formula & space group & method & result \\
\hline
MgInGaO₄ & No. 160 & r2SCAN & ρ 5.58 g/cc; ΔE vs. competing phases 30 meV atom⁻¹; cohesive energy of the solid 4.87 eV per atom \\
LaBiO2Se & I4mm & r²SCAN+rVV10 & magnetization M 0.00 μB per atom \\